Compound  Symmetry  System  Functional  Remark  Result
Mo2Pb3Sb  #42  -  rSCAN  doubtful: it includes the strain energy of another functional's geometry  heat of formation 0.28 eV/atom
AlB2As3  #156  -  r2SCAN meta-GGA  without LO-TO splitting  top zone-centre optical mode 671 cm^-1
Ba2LuAsO6  #225  -  vdW-DF2  without LO-TO splitting  top zone-centre optical mode 645 cm^-1
NaRhCl6  #148  -  DFT-LDA  -  D(E) averaged from about 0.2 eV below to about 0.2 eV above EF 0.968 states/eV per atom
Mn2SnS4  #65  [010], [100] shear strain component = +2.25%  AM05  -  maximum local spin moment 4.186 μ_B
Ga6NP5  #25  -  r2SCAN+D3(BJ)-ATM  -  calculated direct band gap 0.560 eV
Sc2InSe  #160  -  MACE-MPA-0 (machine-learned potential)  -  heat of formation -0.95 eV/atom
Fe4CoNiB4  #12  -  HSE03  -  D(E) averaged from about 0.4 eV below to about 0.4 eV above EF 0.295 states/eV per atom; spin polarization near the Fermi level -43.58 %; maximum local spin moment 2.991 μ_B
In4NAs2P  #160  -  HSE12s  -  cell volume per atom 24.2 Å³/atom
Sr2GeSe4  #11  -  r2SCAN meta-GGA  -  maximum phonon frequency at Γ (simulation cell) 295.9 cm^-1
Bi4Se4Br3Cl  #8  -  rVV10  -  electron effective mass m* 0.34 m_0
Ba2Lu2O5  P4/mmm  -  r2SCAN meta-GGA  -  cell volume per atom 17.2 Å³/atom
Zn6S5Te  #8  under uniaxial strain of -1% in the [010] direction  DFT (PBEsol)  without LO-TO splitting  top zone-centre optical mode 337 cm^-1
Li2Ga2SeS3  C2  -  HSE06 hybrid DFT  -  heat of formation -1.13 eV/atom
HfZr2TiN4  #47  -  r2SCAN meta-GGA  -  calculated VBM–CBM gap 0.00 eV
TaWS2Se2  #156  -  r2SCAN+D3(BJ)  -  lattice constant a 3.308 angstrom; c lattice constant 12.65 angstrom; mass density 8.129 g cm⁻³; mean nearest-neighbor separation 2.476 angstrom
Ca2AgAl7  #99  -  HSE06 hybrid DFT  -  cell volume per atom 20.7 Å³/atom
YTiIr2  #123  -  HSE06 hybrid DFT  -  cell volume per atom 17.1 Å³/atom
CuAg3O2  #12  -  HSEsol  -  cell volume per atom 14.5 Å³/atom
Au3In  P4/mmm  -  DFT-LDA  -  heat of formation -0.08 eV/atom
Mg4SnSiO8  #156  -  r2SCAN meta-GGA  -  heat of formation -2.64 eV/atom
CsLiCdTeSe  C2221  -  r2SCAN meta-GGA  -  heat of formation -1.16 eV/atom
AgCuNi2O4  #187  -  PET-OMat-S (machine-learned potential)  without LO-TO splitting  top zone-centre optical mode 680 cm^-1
SrCaPt2Ge2Si4  Amm2  -  HSE06 hybrid DFT  -  D(E) averaged from about 0.4 eV below to about 0.4 eV above EF 0.254 states/eV per atom; GH 47.44 GPa; Hill Young's modulus EH 123.3 GPa; maximum phonon frequency at Γ (simulation cell) 420.4 cm^-1; ΔH_mix relative to CaPtGeSi2 (I4mm) and SrPtGeSi2 (I4mm) 2.166 meV atom⁻¹; Poisson's ratio (Voigt–Reuss–Hill average) 0.300